{"formula": "ordered YPt2Sn0.5Ge1.5", "sg": "P-4m2", "xc": "r²SCAN", "V_zz at the Y nucleus [×10²¹ V/m²]": 3.35, "Y quadrupolar asymmetry parameter η_Q": 0.22, "V_zz at the Sn nucleus [×10²¹ V/m²]": -11.9, "Sn quadrupolar asymmetry parameter η_Q": 0.00}
{"formula": "CaMg2Ga2N4", "sg": "Cm", "xc": "r²SCAN", "V_zz at the Ca nucleus [×10²¹ V/m²]": 3.08, "Ca quadrupolar asymmetry parameter η_Q": 0.18, "absolute value of eQV_zz/h at the calcium nucleus [MHz]": 3.04, "highest-frequency Ca NQR line [MHz]": 0.649}